Ru1 Si1 Y1 in Pnma, (010) slab, 8.6 Å thick film
functional: LDA
WF: 3.93 eV